Simulation summary

Formula; Space group; Case; Functional; Result
RbK2SbBr6; R3; neutral Sb vacancy, 40-atom cell; MGGAC; "computed largest gap near E_F 2.633 eV; computed gap between the highest occupied and lowest unoccupied levels 0.994 eV"
AgCoMo6; Pm-3; -; PBEsol+DMFT; "maximum long-time d-shell magnetic moment in the paramagnetic phase 0.510 μ_B; largest instantaneous d-electron local moment 1.770 μ_B"